Calculated properties

thulium cadmium germanide Tm2CdGe2 (#127)
functional: r2SCAN
R at λ = 450 nm: 51 %
R at λ = 550 nm: 49 %
R at λ = 633 nm: 47 %
R at λ = 650 nm: 47 %

V4WRh intermetallic (#12)
functional: r2SCAN
R at λ = 450 nm: 57 %
R at λ = 550 nm: 62 %
R at λ = 633 nm: 63 %
R at λ = 650 nm: 64 %

Sc4RhAu3 intermetallic (#47)
functional: r2SCAN
R at λ = 450 nm: 28 %
R at λ = 550 nm: 33 %
R at λ = 633 nm: 49 %
R at λ = 650 nm: 52 %

copper magnesium aluminum telluride Cu2MgAlTe4 (#121)
functional: r²SCAN+rVV10
R at λ = 450 nm: 25 %
R at λ = 550 nm: 18 %
R at λ = 633 nm: 15 %
R at λ = 650 nm: 14 %

barium nickel silicide BaNiSi3 (#107)
functional: r2SCAN
R at λ = 450 nm: 51 %
R at λ = 550 nm: 48 %
R at λ = 633 nm: 47 %
R at λ = 650 nm: 47 %

CsMg4Pb2 intermetallic (#166)
functional: r2SCAN
R at λ = 450 nm: 62 %
R at λ = 550 nm: 58 %
R at λ = 633 nm: 54 %
R at λ = 650 nm: 54 %

calcium rhodium arsenide CaRh4As12 (#204)
functional: r2SCAN
R at λ = 450 nm: 52 %
R at λ = 550 nm: 52 %
R at λ = 633 nm: 47 %
R at λ = 650 nm: 47 %

WMnCo2 (P4/mmm)
functional: r2SCAN
R at λ = 450 nm: 57 %
R at λ = 550 nm: 54 %
R at λ = 633 nm: 50 %
R at λ = 650 nm: 50 %

titanium palladium silicide TiPdSi (#62)
functional: r2SCAN
R at λ = 450 nm: 52 %
R at λ = 550 nm: 52 %
R at λ = 633 nm: 55 %
R at λ = 650 nm: 56 %

CaMg2In9 intermetallic (#123)
functional: r2SCAN
R at λ = 450 nm: 84 %
R at λ = 550 nm: 86 %
R at λ = 633 nm: 88 %
R at λ = 650 nm: 88 %

La2RhAu3Ge4 (P-4m2)
functional: r2SCAN
R at λ = 450 nm: 49 %
R at λ = 550 nm: 52 %
R at λ = 633 nm: 52 %
R at λ = 650 nm: 53 %

CaLaPd4In2 intermetallic (#187)
functional: r2SCAN
R at λ = 450 nm: 43 %
R at λ = 550 nm: 42 %
R at λ = 633 nm: 63 %
R at λ = 650 nm: 65 %